Within r²SCAN+rVV10, AlSbO4 [P21212] is found to have a crystallographic density Dx of 5.89 g/cc and a cohesive energy Ec of 5.34 eV/atom.
Ag15CdMnIn15Se16S16 [P2] was studied in r²SCAN+rVV10, where its crystallographic density Dx equals 5.33 g/cc, its energy above the convex hull of competing phases equals 20 meV per atom and its cohesive energy Ec equals 3.42 eV/atom.
NaAlGe2P4 [Pc] was studied in DFT-r2SCAN, where its crystallographic density Dx equals 3.02 g/cc, its energy above the convex hull of competing phases equals 140 meV per atom and its cohesive energy Ec equals 3.48 eV/atom.
Nb5Ga2C4 [P63/mmc] was studied in DFT-r2SCAN, where its crystallographic density Dx equals 7.38 g/cc, its energy above the convex hull of competing phases equals 10 meV per atom, its cohesive energy Ec equals 6.79 eV/atom and its density of states at the Fermi level equals 0.46 per eV per atom.
Within r²SCAN+rVV10, ThTaMoO6 [P21/c] is found to have a crystallographic density Dx of 8.84 g/cc, an energy above the convex hull of competing phases of 53 meV per atom and a cohesive energy Ec of 7.33 eV/atom.
Within r²SCAN+U, Ti2RuO6 [P42/mnm] is found to have a crystallographic density Dx of 5.12 g/cc and an energy above the convex hull of competing phases of 54 meV per atom.
Within r²SCAN+rVV10, Sr3P2O [P4/mbm] is found to have a crystallographic density Dx of 4.20 g/cc, an energy above the convex hull of competing phases of 19 meV per atom and a cohesive energy Ec of 4.46 eV/atom.
Ni3Ga2Ge [P-6m2] was studied in DFT-r2SCAN, where its crystallographic density Dx equals 7.77 g/cc, its cohesive energy Ec equals 4.29 eV/atom and its density of states at the Fermi level equals 0.498 per eV per atom.
Within DFT-r2SCAN, Co2GeAs5 [P1] (NSP calculation) is found to have a crystallographic density Dx of 6.77 g/cc, a cohesive energy Ec of 3.62 eV/atom and a density of states at the Fermi level of 0.318 per eV per atom.
CsScReIr4Ge2 [P4/mmm] was studied in DFT-r2SCAN, where its crystallographic density Dx equals 11.39 g/cc, its cohesive energy Ec equals 5.74 eV/atom and its density of states at the Fermi level equals 0.352 per eV per atom.
Fe3Ga2Te2 [C2/m] was studied in DFT-r2SCAN, where its crystallographic density Dx equals 6.69 g/cc, its energy above the convex hull of competing phases equals 260 meV per atom, its cohesive energy Ec equals 3.45 eV/atom and its density of states at the Fermi level equals 0.33 per eV per atom.
Within DFT-r2SCAN, ScRh2Si2 [I4/mmm] is found to have a crystallographic density Dx of 6.62 g/cc, an energy above the convex hull of competing phases of -43 meV per atom, a cohesive energy Ec of 5.94 eV/atom and a density of states at the Fermi level of 0.41 per eV per atom.
Y5SiSe4 [Immm] was studied in DFT-r2SCAN, where its crystallographic density Dx equals 5.40 g/cc, its energy above the convex hull of competing phases equals 26 meV per atom, its cohesive energy Ec equals 5.39 eV/atom and its density of states at the Fermi level equals 0.38 per eV per atom.
Within DFT-r2SCAN, Nd2ThPt2 [R-3] is found to have a crystallographic density Dx of 11.39 g/cc, an energy above the convex hull of competing phases of 40 meV per atom and a density of states at the Fermi level of 0.90 per eV per atom.
Ta3MoC4 [Pm-3m] was studied in DFT-r2SCAN, where its crystallographic density Dx equals 13.04 g/cc, its energy above the convex hull of competing phases equals 85 meV per atom, its cohesive energy Ec equals 7.96 eV/atom and its density of states at the Fermi level equals 0.40 per eV per atom.
CsBS6 [Pmn21] was studied in r²SCAN+rVV10, where its crystallographic density Dx equals 2.55 g/cc, its energy above the convex hull of competing phases equals 89 meV per atom and its cohesive energy Ec equals 3.66 eV/atom.
Within r²SCAN+rVV10, Al5As3S3 [P21] is found to have a crystallographic density Dx of 3.04 g/cc, an energy above the convex hull of competing phases of 34 meV per atom and a cohesive energy Ec of 4.25 eV/atom.
Within r²SCAN+rVV10, In7SiCAs7S32 [P1] is found to have a crystallographic density Dx of 3.38 g/cc and a cohesive energy Ec of 3.41 eV/atom.
Zn2Ge3O8 [Cmc21] was studied in DFT-r2SCAN, where its crystallographic density Dx equals 6.01 g/cc, its energy above the convex hull of competing phases equals 51 meV per atom and its cohesive energy Ec equals 4.60 eV/atom. Experimentally, Zn2Ge3O8 (ordered spinel, P4332) has a density of 5.72 g/cm³ (X-ray density).
Nb7Ir22Zn7 [C2/m] was studied in DFT-r2SCAN, where its crystallographic density Dx equals 16.80 g/cc, its energy above the convex hull of competing phases equals 58 meV per atom and its cohesive energy Ec equals 6.42 eV/atom.
Ta2FeCo3Al2 [Pn-3m] was studied in DFT-r2SCAN, where its crystallographic density Dx equals 10.38 g/cc, its energy above the convex hull of competing phases equals 20 meV per atom, its cohesive energy Ec equals 5.67 eV/atom and its density of states at the Fermi level equals 0.22 per eV per atom.
Within DFT-r2SCAN, Ni2Pd2Pt [R-3m] is found to have a crystallographic density Dx of 12.78 g/cc, an energy above the convex hull of competing phases of 14 meV per atom, a cohesive energy Ec of 4.69 eV/atom and a density of states at the Fermi level of 0.48 per eV per atom.
Ti2Co2AlSi [P21/m] was studied in DFT-r2SCAN, where its crystallographic density Dx equals 5.50 g/cc, its energy above the convex hull of competing phases equals 138 meV per atom, its cohesive energy Ec equals 5.06 eV/atom and its density of states at the Fermi level equals 0.48 per eV per atom.
Within DFT-r2SCAN, LiNiGe [P63/mmc] is found to have a crystallographic density Dx of 6.14 g/cc, an energy above the convex hull of competing phases of 34 meV per atom, a cohesive energy Ec of 3.70 eV/atom and a density of states at the Fermi level of 0.36 per eV per atom.
Within r²SCAN+rVV10, InAlSb2 [I-42d] is found to have a crystallographic density Dx of 5.05 g/cc, an energy above the convex hull of competing phases of -2 meV per atom and a cohesive energy Ec of 3.22 eV/atom.
Mn6Sn2C3 [P42/m] was studied in DFT-r2SCAN, where its crystallographic density Dx equals 6.97 g/cc, its energy above the convex hull of competing phases equals 87 meV per atom, its cohesive energy Ec equals 4.43 eV/atom and its density of states at the Fermi level equals 0.39 per eV per atom.
Ca4Pb4FeAl3V4O24 [P-43m] was studied in DFT-HSE06, where its crystallographic density Dx equals 6.53 g/cc and its energy above the convex hull of competing phases equals 170 meV per atom.
Within DFT-r2SCAN, Sr4Ru7Sb8 [Pmma] is found to have a crystallographic density Dx of 7.52 g/cc, an energy above the convex hull of competing phases of 56 meV per atom, a cohesive energy Ec of 4.30 eV/atom and a density of states at the Fermi level of 0.33 per eV per atom.
A15 Mo3Ir was studied in DFT-r2SCAN, where its crystallographic density Dx equals 13.00 g/cc, its energy above the convex hull of competing phases equals 72 meV per atom, its cohesive energy Ec equals 6.08 eV/atom and its density of states at the Fermi level equals 1.09 per eV per atom.
Cs3SbS4 [Pnma] was studied in DFT-r2SCAN, where its crystallographic density Dx equals 3.61 g/cc and its cohesive energy Ec equals 3.17 eV/atom.
Al7O9N [C2/m] was studied in DFT-r2SCAN, where its crystallographic density Dx equals 3.44 g/cc, its energy above the convex hull of competing phases equals 37 meV per atom and its cohesive energy Ec equals 6.34 eV/atom.
MgCoSnO4 [Imma] was studied in DFT-r2SCAN, where its crystallographic density Dx equals 5.48 g/cc, its energy above the convex hull of competing phases equals 36 meV per atom and its cohesive energy Ec equals 4.97 eV/atom.